First-principles data

4-layer stack of BN in Ab Ca Ac Cb stacking, registry given bottom first, anions in caps by rev-vdW-DF2 with spin-orbit coupling (remark: not checked against measurements) → projected weight of the lowest-energy conduction band state on layer 1 from the bottom 15 %, projected weight of the lowest-energy conduction band state on layer 2 from the bottom 35 %, projected weight of the lowest-energy conduction band state on layer 3 from the bottom 35 %, projected weight of the lowest-energy conduction band state on layer 4 from the bottom 15 %